Simulation summary

CaZnHf2O4F4 (Cm) by PBEsol (remark: doubtful: the cell and its end members may not have kept one structure) -> enthalpy of mixing ΔH_mix from the R3m end members CaHfO₂F₂ and ZnHfO₂F₂ -16.21 meV atom⁻¹